DFT results

GaN, Co$_\text{Ga}$, charge -1, spin 3/2, about C3v symmetry, nucleus: Co with 4 N at 2.02 to 2.03 Å, part of the defect and with the most spin by HSE06 (remark: not checked against measurements) → quadrupole coupling eQVzz/h of ⁵⁹Co -3.12 MHz, field-gradient asymmetry η 0.00
monoclinic HfO$_{2}$ [P2$_{1}$/c], Co$_\text{Hf}$, charge +2, spin 3/2, about C1 symmetry, nucleus: Co with 6 O at 1.84 to 1.97 Å, part of the defect and with the most spin by r²SCAN on HSE06 geometries (remark: not checked against measurements; a lower, rearranged state exists; the ground state is unsure) → quadrupole coupling eQVzz/h of ⁵⁹Co -126 MHz
diamond cubic Si [Fd-3m], Co on Si's site, charge -1, spin 1, about Cs symmetry, nucleus: Co with 4 Si at 2.31 to 2.33 Å, part of the defect and with the most spin by r²SCAN on HSE06 geometries (remark: not checked against measurements) → quadrupole coupling eQVzz/h of ⁵⁹Co 58.9 MHz
monoclinic Ga$_{2}$O$_{3}$, Co$_\text{Ga}$, charge +1, spin 1/2, on the Ga site with 6 O at a mean 2.00 Å, about Cs symmetry, nucleus: Co with 6 O at 1.84 to 1.95 Å, part of the defect and with the most spin by r²SCAN on HSE06 geometries (remark: not checked against measurements) → quadrupole coupling eQVzz/h of ⁵⁹Co -106 MHz
4H-SiC [P63mc], Co on Si's site, 4H polytype, charge -2, spin 3/2, on the hexagonal site of Si, about C3v symmetry, nucleus: Co with 4 C at 2.02 to 2.03 Å, part of the defect and with the most spin by DD-PBE0 on HSE06 geometries (remark: not checked against measurements) → quadrupole coupling eQVzz/h of ⁵⁹Co 0.17 MHz
cubic In$_{2}$O$_{3}$, Co$_\text{In}$, charge 0, spin 2, on the In site with 6 O at a mean 2.18 Å, about S6 symmetry, nucleus: Co with 6 O at 2.06 to 2.08 Å, part of the defect and with the most spin by HSE06 (remark: not checked against measurements) → quadrupole coupling eQVzz/h of ⁵⁹Co -191 MHz, field-gradient asymmetry η 0.00
InGaZnO$_{4}$ [P2/m], Co$_\text{Ga}$, Ga and Zn ordered in rows, charge 0, spin 2, about Cs symmetry, nucleus: Co with 5 O at 1.87 to 2.16 Å, part of the defect and with the most spin by HSE06 (remark: not checked against measurements) → quadrupole coupling eQVzz/h of ⁵⁹Co 181 MHz, field-gradient asymmetry η 0.62